With HSE06 on r2SCAN geometries, we obtain for a Zn atom (bonded to 5 O; to 4 O without the defect; 3.77 Å from the defect) at interstitial H (charge -1; as H on metal; nearest metals Ga at 1.5 Å, Ga at 2.6 Å, Zn at 2.9 Å, Zn at 3.0 Å and Ga at 3.1 Å) in amorphous Ga-Zn oxide (Ga:Zn = 1:2) (remark: such values missed their lab check; a learned potential made the glass; usually not the lowest form at this charge; includes a lasting rearrangement of the glass) a nuclear quadrupole coupling constant C_Q of ⁶⁷Zn of -23.4 MHz.
With RPBE ΔSCF on r2SCAN+rVV10 geometries, we obtain for a C atom (in CH3; bonded to 3 H, and to Si of the surface) of reacted InMe3 (split into CH3In (on Co and Si), CH3 (on Co and Si) and CH3 (on Si)) on adsorbate-free (111) surface of CoSi2 with Si/Co/Si as its top three atomic layers (adsorbed at a surface density of 0.91 × 10¹⁴ per cm²) (remark: its lab check passed, but had no case like this; other products may be lower) a C 1s core-level binding energy (CLBE, Fermi-level reference, aligned to one measured peak) of 283.52 eV.
Calculations on an ordered monolayer of the thiol C6H5F9S (R-SH → RS* + H*, R = 1H,1H,2H,2H-perfluorohexyl, H* on a surface anion) on clean (10-10) facet of GaN (2.43 molecules/nm², 2 per cell) with rev-vdW-DF2 (remark: this kind of calculation missed its lab check) yield a monolayer thickness (top atom of the uncoated surface to top atom of the molecules, excluding H) of 7.3 Å.
With PBEsol on r2SCAN geometries, we obtain for Be migration by the vacancy mechanism in TiN [Fm-3m] (on N's site, paired with a vacancy of N, rich limits set by the pure elements or spontaneous vacancies, ignoring other compounds) (remark: the same calculation in r2SCAN missed its lab check; diffusion in real samples may be far faster) an activation energy of diffusion with equilibrium vacancies, Ti-rich of 2.16 eV and an activation energy of diffusion with equilibrium vacancies, N-rich of 4.70 eV.
Calculations on a Zn atom (bonded to 4 O; 3.61 Å from the defect) at an O vacancy with one H 3.5 Å away (charge -1; as H on metal; the missing O was bonded to 1 In and 3 Zn; the metals nearest to the vacant site are In at 1.6 Å, In at 1.8 Å, Zn at 2.0 Å, Zn at 3.6 Å and In at 3.9 Å) in a-InGaZnO4 (cooling rate 270 K/ps) with LAK on r2SCAN geometries (remark: such values missed their lab check; a learned potential made the glass; metals trap two of the electrons, and in HSE06 such forms are almost never as stable as charge +1; includes a lasting rearrangement of the glass) yield a nuclear quadrupole coupling constant C_Q of ⁶⁷Zn of 42.5 MHz.
Calculations on Zn on Ga's site next to interstitial H in beta-Ga2O3 [C2/m] (charge +1, spin 1/2, on the Ga site with 4 O at a mean 1.84 Å, about C1 symmetry, nucleus: Ga with 6 O at 1.92 to 2.06 Å, 2.04 Å from the atom with the most spin) with PBEsol on HSE06 geometries yield a spin density integrated over the atom's Voronoi cell of -0.004 electrons.
With r2SCAN with HSE06 band edges, we obtain for the Pt_Hf defect in ZrHfO4 [P21] (ordered alloy) a ZPL position for electron capture by a center of charge 0 of 2.87 eV, a lattice relaxation energy for electron capture by the 0 charge state of 1.63 eV, a mean phonon energy Eph for capture of an electron by the 0 charge state of 56 meV, a lower-bound Huang-Rhys factor for capture of an electron by the defect with charge 0 of 29.2, a classical ΔEb for nonradiative electron capture at charge 0 of 0.24 eV and a PL band width W(300 K) for electron capture by the 0 state of 0.80 eV.
With r2SCAN+rVV10//rev-vdW-DF2, we obtain for the surface reaction Ir(CH2CHCH2)3(ads) → Ir(CH2CHCH2)2(ads) + CH2CHCH2(ads) on CO-covered Ir(111) (5.6 CO per nm²) (in-plane cell area 1.61 nm²) (remark: the same calculation in rev-vdW-DF2 missed its lab check on clean surfaces' barriers; the barrier may be too high, as the path starts above the reactants' lowest state; no saddle was found on the path; it binds differently on the clean surface; the clean surface's value is doubtful) a difference in the proposed energy profile's maximum, precovered minus clean surface, with the gas phase as energy zero of 0.64 eV.
Calculations on an unsaturated bond on a Si atom bonded to three other Si atoms, close to the interface of HfO2 on Si(001) (0.7 Å into the Si from interface 2, the lower (001) face of Si against HfO2, total charge 0, reaction: Si• + H2S → Si-SH + H) with HISS (remark: one path at one site in one model; a route with other bond changes is lower; the released atom ends up bonded, not free; the reactants have a lower arrangement; not checked against measurements) yield an activation barrier in the forward direction of 0.24 eV.
With DFT (PBEsol), we obtain for Co [P63/mmc] ((10-10)[0001] shear loading, all other σij = 0) a volume strain εV under 1.4% applied shear strain of 0.0 %, a volume strain εV under 3.5% applied shear strain of 0.1 %, a volume strain εV under 7% applied shear strain of 0.3 %, a volume strain εV under 8.8% applied shear strain of 0.4 %, a volume strain εV under 9.7% applied shear strain of 0.5 % and a volume strain εV under 10.5% applied shear strain of 0.6 %.
Calculations on the reaction AlH(CH3)2* → AlH(CH3)* + CH3* on Al-terminated RuAl(100) precovered with 3.1 (Cp) per nm² (in-plane cell area 1.61 nm²) with harmonic transition-state theory on r2SCAN+rVV10//rev-vdW-DF2 (remark: the same calculation in rev-vdW-DF2 missed its lab check on clean surfaces' barriers; no saddle, and the path may rise further) yield a log10 of the backward rate constant in site⁻¹ s⁻¹ at 300 °C and unit coverages of 6.7.
With TASK on r2SCAN+rVV10 geometries, we obtain for a shorted capacitor of wurtzite Al0.67Sc0.33N (0001) between Mo(110) electrodes (8 cation planes thick, ordered alloy with zigzag chains of the rarer cation, bcc Mo strained to fit the film, abrupt single-domain model, with 1/3 H added for each outermost cation at its top interface, polarized toward the top interface) (remark: not checked against measurements) a top-contact Schottky barrier for electrons minus that of the stoichiometric contact of -0.04 eV.
With ωB97M-V/SMD//B3LYP-D4, we obtain for the aqueous cleavage of the Si-N bond of SiF3-N(CH3)2 (a cluster model of SiCN) by HF with H3O⁺ (3 further explicit waters, etchant at 1 mol/L, its parts already together, associative path) (remark: this method missed its lab check) a free energy of the product complex with respect to the isolated reactants at 25 °C of -122.4 kJ mol⁻¹.
With r2SCAN with semicore states, we obtain for an O atom (bonded to 3 Ga at 1.82 to 2.03 Å) in amorphous GaZnO_x (Ga/Zn = 2/1) (sample 3, generated by quenching, no defect introduced) (remark: such values missed their lab check; a learned potential made the glass; the sign means little, as η is near 1) a ¹⁷O NMR quadrupolar coupling parameter C_Q of 3.76 MHz.
With DFT (r2SCAN), we obtain for the C_i–Mg_Si pair in 4H-SiC [P63mc] (4H polytype, charge +1, Cs symmetry, local vibrational mode: the 4th highest of 8, in a phonon gap) (remark: its lab check passed, but had no case like this) a harmonic vibrational frequency of 721 cm-1, a vibrational frequency in the harmonic approximation with the defect's C labelled as ¹³C rather than ¹²C of 720 cm-1, a harmonic frequency with ²⁶Mg replacing ²⁴Mg at the defect's Mg site of 719 cm-1 and a harmonic LVM frequency ω with ¹³C instead of ¹²C at one C neighbor 1.89 Å from the defect Mg atom of 708 cm-1.
With rev-vdW-DF2, we obtain for the band of the O-H stretch of weakly hydrogen-bonded OH bonded to Si (the lower in wavenumber of 2 such; one mode per cell) at the reacting site before the step O-SiMe3* + AlMe2(OiPr) → O-AlMe(OiPr)* + SiMe4 (earlier: SiMe3(NMe2) binds at O-H and loses NMe2 as HNMe2) on hydroxylated α-cristobalite SiO2(101) (single silanols, 4.9 OH/nm²) (in-plane cell area of 1.6 nm²) (remark: not checked against measurements) an integrated IR absorption intensity per cell, polarised along the surface normal of 16 km/mol.
Calculations on interstitial In near the interface of a-SiO2 on a-InGaZnO4 (interface model 2) (3.7 Å into the amorphous SiO2 from interface 2, bonded to 4 O at charge +3, bonded to 1 O at charge +1, Fermi level at the VBM of amorphous InGaZnO4, against tetragonal In) with HISS (remark: one site in one model; a hybrid's energy for a metal is a doubtful reference; not checked against measurements) yield an E_f (q = +1) of -3.51 eV.
Calculations on the initially bare bixbyite Y2O3(111) surface after replacement of 4.6 O/nm² with Br (2 Br per O replaced) (surface area of 1.94 nm² per cell) with r2SCAN+rVV10 (remark: a rebuilt layer, which a real surface needn't reach; from a provisional projection) yield an ICOHP_avg,before of retained Y–O back bonds for surface Y that ends up bonded to 3 added Br of -3.77 eV and an ICOHP_avg,after of retained Y–O back bonds for surface Y coordinated by 3 added Br of -3.79 eV.
Calculations on thermal ALD of Ni on Ni(111) from Ni(CH2CHCH2)Cp, then O2, then CH3OH (doses: 10 Pa for 2 s then 100 Pa for 10 s then 100 Pa for 10 s, with 5 s purges) with a mean-field microkinetic model on r2SCAN+rVV10//rev-vdW-DF2 (worse than guessing on published processes) (remark: this model missed its lab check; the model has no sink for the precursor's carbon, so any that stays limits growth; saturation is unsure, as dense layers rebuild the surface) yield a T_min of the ALD window (scan range 50–400 °C) of 250 °C.
With HSE06-D3(BJ)//r2SCAN+rVV10, we obtain for the etch step (*Ge)SiH3 + H2O(g) → *GeH + SiH3(OH)(g) (H2O breaking the last Si-Ge back bond) on slab of Ge(111) whose top-layer atoms are each capped with one H (simulation cell of 1.25 nm²) (remark: its k-points omit Γ, so the gap may be too wide) a lowest unoccupied energy level of the slab relative to vacuum after the reaction step and removal of any gaseous product of -3.05 eV.
Calculations on zinc-blende-type GaN alloyed with Be and Ti at cation fractions of 8.33% and 8.33%, respectively (fully relaxed, single Ga40Be4Ti4N48 SQS) with DFT (PBEsol) (remark: not checked against measurements) yield an a of 4.464 Å.
With r2SCAN on HSE06 geometries, we obtain for the H_i–Zr_Al pair in corundum (Al2O3) (charge +1, spin 1/2, about C1 symmetry, nucleus: O with 4 Al at 1.88 to 1.99 Å and 1 H at 2.15 Å, 2.15 Å from the atom with the most spin) (remark: this charge is never the stable one; in a test radical the isotropic part was over 25% off the all-electron value) a ¹⁷O isotropic hyperfine coupling constant of -18.3 MHz and an electron–nuclear dipolar coupling constant T for ¹⁷O (A∥ = A_iso + 2T) of -6.16 MHz.
Calculations on the gas-phase dissociation Rh(NMe2)2⁺ → Rh(NMe2) + NMe2⁺ (rearranged) with ωB97M-V//ωB97X-D3(BJ) (remark: not checked against measurements; unsure, as CCSD(T) disagrees; a ground state's spin is unsure; spin-contaminated) yield a dissociation energy at 0 K of 1.49 eV.
Calculations on the reaction Sc(MeCp)3* → Sc(cyclo[C(CH2)CHCHCHCH])(MeCp)2* + H* on Al/Sc-terminated Al3Sc(111) precovered with 6.9 H per nm² (2.03 nm² cell) with harmonic transition-state theory on r2SCAN+rVV10//rev-vdW-DF2 (remark: the same calculation in rev-vdW-DF2 missed its lab check on clean surfaces' barriers; the barrier may be too high, as the path starts above the reactants' lowest state; the search may have missed a lower arrangement of the layer; any barrier to entering the layer is left out; may be too fast, as any rise to the separated fragments isn't counted) yield a log10 of the reactive sticking coefficient at 300 °C, neglecting site blocking by the layer of -7.8.